* GeNb3S6 (space group P63/mcm, No. 193), r²SCAN geometry: r2SCAN + spin-orbit coupling + Boltzmann transport with a constant mean free path (remark: the same calculation in r2SCAN missed its lab check; so anisotropic that a polycrystal's value can lie far from the mean) ordinary weak-field Hall coefficient at 295 K (negative if electron-like) (field along a) 11.3 ×10⁻¹⁰ m³/C, ordinary weak-field Hall coefficient at 295 K (negative if electron-like) (field along c) 14.8 ×10⁻¹⁰ m³/C, ordinary weak-field Hall coefficient at 295 K (negative if electron-like) (averaged over directions) 12.5 ×10⁻¹⁰ m³/C